{"formula": "ScInO3", "sg": "#8", "xc": "DFT (PBEsol)", "remark": "without LO-TO splitting", "highest optical phonon frequency at Γ [cm⁻¹]": 647}
{"formula": "ordered Sn0.2Si0.8C", "sg": "#119", "xc": "GFN1-xTB (tight binding)", "remark": "without LO-TO splitting", "highest optical phonon frequency at Γ [cm⁻¹]": 791}